| formula | space group | case | method | remark | result |
|---|---|---|---|---|---|
| rhombohedral Li₄AsF | No. 166 | - | DFT-PBE | - | me* 0.31 m0 |
| trigonal ordered PdTeSe₀.₅S₀.₅ | No. 156 | P3m1 order with 38% unlike pairs | DFT-r2SCAN | - | electronic density of states near the Fermi level (within about 0.4 eV) 0.434 states/eV per atom |
| monoclinic Sc₃CoBC₃ | No. 8 | +1.5% uniaxial strain along [100] | PET-OMat-S (machine-learned potential) | - | atomic volume 11.6 Å3/atom |
| Ruddlesden-Popper Ba2SnO4 | I4/mmm | - | vdW-DF-C09 | without LO-TO splitting | maximum zone-center phonon frequency (no LO-TO splitting) 619 cm^-1 |
| rhombohedral ordered ZnS₀.₄Te₀.₆ | No. 160 | -2.25% uniaxial strain along [1-100] | DFT-PBEsol | - | cell length a 4.038 angstrom; c-axis length 50.39 angstrom; mass density 5.334 g/cm3; mean distance to the closest neighbouring atom 2.430 angstrom; distance from zinc to the closest atom in its first coordination shell 2.309 angstrom; longest Zn–X distance (X = first-shell neighbor) 2.625 angstrom |
| ordered PtS₀.₅Se₁.₅ | - | 2D form, +1% biaxial strain in its plane | DFT-PBEsol | doubtful | EA 4.30 eV |
| monoclinic Sn₂PbSi₅ | No. 8 | - | GFN1-xTB (tight binding) | - | min. optical phonon freq. at Γ (imag. as negative) 30.57 cm^-1 |
| Na3LiS4 | P-6m2 | -1% uniaxial strain along [0001] | PET-MAD-S 1.6 (machine-learned potential) | - | elastic strain energy 0.321 meV/atom; stress along the uniaxial loading direction (positive for tension) -0.524 GPa |